bare TiN(100), C atom (in C6H14N; bonded to 3 H and C; one of 4 alike) of the adsorbed product of the step SiH3* → SiH2* + H* (earlier: SiH3(NiPr2) dissociates at its bond to NiPr2), coverage 0.86 per nm² | r2SCAN ΔSCF on r2SCAN+rVV10 geometries (remark: not checked against measurements; the product may have lower forms) | initial-state part of the C 1s shift (relative to C bonded to 3 H and C in gaseous SiH3(NiPr2), after adding the adsorbate-free surface's work function): -0.45 eV